Computed values

1. BiMoTi4 (010) (C2/m), 5.1 Å thick film: r²SCAN+SOC density of states within about 0.2 eV of the Fermi level 1.076 states/eV per atom
2. CaMgAuIn, (110) film, about 12 Å thick (on the ordered crystal's own axes), with Zn for the outermost In: DFT-HSE06 (remark: doubtful) density of states within about 0.2 eV of the Fermi level 0.484 states/eV per atom